Simulation summary

According to ωB97M-V//r2SCAN+rVV10 with a CCSD(T) cluster correction, the etch step (*O)Si(CH3)3 + HCl(g) → (*O)SiCl(CH3)2 + CH4(g) (HCl replacing CH3) on trimethylsilyl-passivated SiO2 (101) surface (α-cristobalite model) with 2.4 ≡Si-O-SiMe3 and 2.4 OH per nm² (cell area 1.63 nm²) (remark: not checked against measurements) has an E_ads before reaction (negative = bound) of -0.46 eV, an overall reaction energy, separated reactants to separated products of -1.25 eV, a ΔE from separated reactants to adsorbed products, prior to desorption of -1.44 eV and a desorption energy of the volatile product of 0.19 eV. At the HSE06-D3(BJ)//r2SCAN+rVV10 with a CCSD(T) cluster correction level, the reaction SiH2Cl2(g) → SiHCl2* + H* (dissociative adsorption) at two bonded surface atoms (bare Si and bare Si) on hydrogen-passivated silicon (110) surface outside the reaction site (surface supercell of 1.25 nm²) (remark: not checked against measurements) shows an E_ads before reaction (negative = bound) of -0.40 eV and a product energy referenced to the separated reactants of -2.49 eV. According to HSE06-D3(BJ)//r2SCAN+rVV10, the reaction PH3(g) + H* → PH2* + H2(g) (exchange with a surface group; the two bonds swap partners) at a surface Ge atom on Ge(111):H (surface supercell of 1.25 nm²) (remark: not checked against measurements) has an E_ads before reaction (negative = bound) of -0.22 eV, a reaction energy ΔE, separated reactants → separated products of -0.42 eV, an energy of the adsorbed products relative to the separated reactants, before desorption of -0.48 eV and a desorption energy of the gas-phase product of 0.06 eV. According to r2SCAN+rVV10, the reaction BH3(g) → BH2* + H* (dissociative adsorption) at the two atoms of one dimer (bare Si and bare Si) on clean Si0.5Ge0.5(001)-2×1 (2.46 nm² cell) (remark: not checked against measurements; one random arrangement of the alloy) has an E_ads before reaction (negative = bound) of -2.16 eV and a product energy referenced to the separated reactants of -2.10 eV. According to r2SCAN+rVV10, the ligand transfer O* + SiF4 → O-SiF3* + F*, which hands F to a top Al atom (originally bonded to 3 O) on bare amorphous Al2O3 (1.11 nm² cell) (remark: not checked against measurements; one patch of a glass that a learned potential made) has an E_ads before reaction (negative = bound) of -2.14 eV, an energy of reaction, separated reactants to product of -2.16 eV and an energy of reaction at the most stable site found, referenced to the separated reactants of -2.24 eV. At the rev-vdW-DF2//r2SCAN+rVV10 level, the ligand transfer F* + Al(CH3)3 → CH3* + AlF(CH3)2, which hands CH3 to a top Mg atom (originally bonded to 5 F) on MgF2(110) (1.58 nm² cell) (remark: not checked against measurements) shows an E_ads before reaction (negative = bound) of -1.11 eV and an overall reaction energy, separated reactants to separated products of 1.37 eV. According to RPBE//r2SCAN+rVV10, the reaction H(g) + SiH2Cl* → SiH2* + HCl(g) (abstraction by a radical) at a surface C atom on (000-1) surface of 4H-SiC with H adsorbed on the remaining sites (hydrogen attached to an adjacent carbon atom, in-plane cell area 0.98 nm²) (remark: not checked against measurements) has an adsorption energy E_ads of the reactant (negative = exothermic) of 0.07 eV, an overall reaction energy ΔE (isolated reactants → isolated products) of -0.16 eV, a reaction energy ΔEr before product desorption, referenced to the separated reactants of -0.11 eV and an E_des of the gas-phase product of -0.04 eV. According to HSE06-D3(BJ)//r2SCAN+rVV10, the reaction N-SiH2(NEt2)* + N → N-SiH(NEt2)* + NH (hydrogen abstraction by a radical; following N-H* + SiH2(NEt2)2 → N-SiH2(NEt2)* + HNEt2; the grafted Si is bonded to one NH of the surface) on β-Si3N4(0001) with 6.0 NH2 and 6.0 NH per nm² (1.50 nm² cell) (remark: not checked against measurements; no other adsorption site was searched) has an adsorption energy E_ads of the reactant (negative = exothermic) of -0.07 eV. At the HSE06-D3(BJ)//r2SCAN+rVV10 level, the reaction O-H* + SiMe3(NMe2) → O-SiMe3* + HNMe2 (first ligand exchange) on hydroxylated monoclinic HfO2(-111) with 2.3 terminal and 2.3 bridging OH/nm² (surface supercell of 1.31 nm²) (remark: not checked against measurements) shows an E_ads before reaction (negative = bound) of -1.32 eV. According to HSE06-D3(BJ)//r2SCAN+rVV10, the ligand transfer O* + Hacnac → O-H* + acnac* (acnac = 4-iminopent-2-en-2-olate), which hands acnac to a top Mo atom (originally bonded to 6 O) on pristine α-MoO3(010) (cell area 1.29 nm²) (remark: not checked against measurements; its electronic state is in doubt; the slab may be too thin) has an E_ads before reaction (negative = bound) of -0.42 eV.